Calculated properties

## FeB-type MnB
GGA-PBEsol results
formation energy per atom: -0.55 eV/atom
expt.: formation enthalpy = -75.3 kJ/mol (orthorhombic, 298.15 K)